{"formula": "surface step SiCl2OC(CH3)(CHC(CH3)(O))* → acac* + SiCl2* on the Sc/Si-terminated ScSi(010) surface (axes c < a < b)", "case": "acac: acetylacetonate", "xc": "rev-vdW-DF2", "remark": "the barrier may be too low, as DFT didn't follow the whole path", "O-Si distance in the transition state (breaking bond) [Å]": 2.31, "magnitude of the transition state's imaginary frequency (rigid slab) [cm-1]": 92, "net Bader charge on the adsorbate in the transition state [e]": -2.04, "zero-point correction to the forward barrier [eV]": -0.04}
{"formula": "the reaction SiH2OCH(CH3)2* → CH3CH(CH3)O* + SiH2* on Si/Ti-terminated Ti5Si3(0001)", "xc": "rev-vdW-DF2", "remark": "the program warned about an electronic state; the barrier may be too low, as DFT didn't follow the whole path", "O-Si distance in the transition state (breaking bond) [Å]": 2.44, "magnitude of the transition state's imaginary frequency (rigid slab) [cm-1]": 111, "net Bader charge on the adsorbate in the transition state [e]": -0.96, "zero-point correction to the forward barrier [eV]": -0.04}
{"formula": "formation of SiI2* and OH* from SiI2OH* on (10-11)-oriented hexagonal MoSi2 with a terminating Si layer", "xc": "rev-vdW-DF2", "O-Si distance in the transition state (breaking bond) [Å]": 2.31, "magnitude of the transition state's imaginary frequency (rigid slab) [cm-1]": 173, "net Bader charge on the adsorbate in the transition state [e]": -0.73, "zero-point correction to the forward barrier [eV]": -0.02}